Computed values

Crystal & Space group & System & Functional & Median free path (heat carriers) [nm] & Median speed (heat carriers) [km/s] & Median lifetime (heat carriers) [ps] \\
\hline
LiSi2B & #137 & at 600 kelvin & DFT-r2SCAN & 23 & 5.4 & 3.8 \\
ZnIn2VO6 & #1 & at 300 kelvin & r2SCAN+U & 54 & 3.0 & 15 \\
CaSnTeO6 & P312 & at 600 K & DFT-r2SCAN & 18 & 3.0 & 5.6 \\
VO2F (vanadium dioxide fluoride) & #62 & at 300 kelvin & r2SCAN+rVV10 & 9.0 & 2.9 & 3.1 \\
AlSiTe & R-3m & at 600 K & r2SCAN+rVV10 & 44 & 2.5 & 24 \\
ZrMo2O8 (zirconium(IV) molybdate) & #15 & at 300 kelvin & DFT-r2SCAN & 6.8 & 2.6 & 3.3 \\
zincblende aluminum monophosphide & #216 & at 300 kelvin & DFT-r2SCAN & 190 & 4.3 & 35 \\
MgIn2O4 (magnesium indate) & #91 & at 600 kelvin & DFT-r2SCAN & 98 & 3.3 & 22 \\